trigonal GaAl$_2$Sb$_3$(11$\bar{2}$0) slab in P3m1, trigonal, film thickness 8.7 Å by DFT (PBE) -> ionisation energy 4.6 eV
monoclinic ordered Sn$_{0.5}$Ge$_{0.5}$Te(010) slab in Cm, monoclinic, film thickness 8.6 Å by DFT (PBEsol) -> ionisation energy 4.5 eV
YAlO3 in R-3c, (11-20) surface, 7.9 Å film by DFT (r2SCAN) -> ionisation energy 6.7 eV
monoclinic Al$_5$GaSb$_6$(010) slab in Cm, monoclinic, film thickness 13.2 Å by DFT (r2SCAN) -> ionisation energy 5.0 eV
HfSnS4 in Imma, (110) surface, 10.2 Å film by DFT (PBE) -> ionisation energy 6.2 eV
half-Heusler HfNiSi(110) slab, film thickness 4.0 Å by PW91 -> ionisation energy 3.6 eV
rhombohedral ScTlSe$_2$(11$\bar{2}$0) slab in R$\bar{3}$m, rhombohedral, film thickness 3.9 Å by DFT (PBEsol) -> ionisation energy 5.6 eV
α-LiGaO$_2$(11$\bar{2}$0) slab in R$\bar{3}$m, rhombohedral, film thickness 7.2 Å by HSE06@PBE -> ionisation energy 7.1 eV
monoclinic AlB$_2$N$_3$(010) slab in Cc, monoclinic, film thickness 12.1 Å by HSE06@PBE -> ionisation energy 6.2 eV
cubic double perovskite Ba$_2$YNbO$_6$(110) slab, film thickness 12.0 Å by DFT (PBE) -> ionisation energy 5.2 eV
tetragonal RbAuO(110) slab in I4/mmm, tetragonal, film thickness 20.9 Å by DFT (PBEsol) -> ionisation energy 3.3 eV
Hf2ZrS6, sheet by DFT (PBE) -> ionisation energy 6.4 eV
rhombohedral ordered PbSe$_{0.5}$Te$_{0.5}$(11$\bar{2}$0) slab in R$\bar{3}$m, rhombohedral, film thickness 4.4 Å by DFT (PBEsol) -> ionisation energy 4.8 eV
orthorhombic InGaAlAs$_3$(100) slab in Imm2, orthorhombic, film thickness 8.2 Å by PBE+D3 -> ionisation energy 5.0 eV
Cs2MoTlF6 in Fm-3m, (110) surface, 6.8 Å film by DFT-LDA -> ionisation energy 2.9 eV
orthorhombic Pb$_3$SSe$_2$(010) slab in Immm, orthorhombic, film thickness 12.1 Å by PBE0@PBE -> ionisation energy 5.2 eV
monoclinic ordered Ga$_{0.2}$Al$_{0.8}$As(010) slab in Cm, monoclinic, film thickness 6.0 Å by DFT (r2SCAN) -> ionisation energy 5.6 eV
trigonal ordered Mg$_{0.5}$Cd$_{0.5}$Te(11$\bar{2}$0) slab in P3m1, trigonal, film thickness 9.1 Å by DFT (PBE) -> ionisation energy 5.6 eV
trigonal MoSSe in P3m1, trigonal, free-standing 2D crystal, N = 2 layers by DFT-LDA -> ionisation energy 6.0 eV
HfSeS, free-standing 2D crystal by optB88-vdW -> ionisation energy 6.1 eV
trigonal ordered GaSe$_{0.5}$S$_{0.5}$ in P3m1, trigonal, free-standing 2D crystal, N = 4 layers by HSE06@PBE (remark: doubtful) -> ionisation energy 6.3 eV
chalcopyrite ZnGeAs$_2$(110) slab, film thickness 6.1 Å by DFT (PBEsol) -> ionisation energy 5.0 eV
tetragonal SiO$_2$(100) slab in I4$_1$/amd, tetragonal, film thickness 7.0 Å by DFT (PBEsol) -> ionisation energy 7.2 eV [experiment: SiO2 (amorphous): ionisation energy = 9.4 eV]
trigonal Ga$_2$AlN$_3$(11$\bar{2}$0) slab in P3m1, trigonal, film thickness 8.0 Å by r2SCAN+rVV10 -> ionisation energy 5.8 eV
LuInAsCl, neutral As-on-In antisite in a sheet, calculated in a cell of 36 atoms by WC (remark: doubtful) -> ionisation energy 3.9 eV
trigonal ordered Ga$_{0.5}$In$_{0.5}$Sb(11$\bar{2}$0) slab in P3m1, trigonal, film thickness 6.6 Å by DFT-LDA -> ionisation energy 5.1 eV
LiNbO3-type LiTaO$_3$(11$\bar{2}$0) slab, film thickness 5.1 Å by DFT (r2SCAN) -> ionisation energy 6.6 eV
ordered Sn$_{0.5}$Si$_{0.5}$SSe, free-standing 2D crystal by DFT (PBEsol) (remark: doubtful) -> ionisation energy 5.9 eV
rhombohedral CdMnS$_2$(11$\bar{2}$0) slab in R3m, rhombohedral, film thickness 8.2 Å by hybrid DFT (HSE06) (remark: not the ground state) -> ionisation energy 5.9 eV
hexagonal ordered In$_{0.5}$Ga$_{0.5}$Se in P6$_3$mc, hexagonal, free-standing 2D crystal, N = 3 layers by LDA+SOC (remark: doubtful) -> ionisation energy 5.9 eV
tetragonal ordered SbOBr$_{0.5}$I$_{0.5}$ in P4mm, tetragonal, free-standing 2D crystal, 1L by PBE+D3(BJ) (remark: doubtful) -> ionisation energy 6.3 eV
cubic diamond (C), (110) slab, 7.5-Å-thick slab passivated with hydrogen by DFT (PBEsol) -> ionisation energy 3.2 eV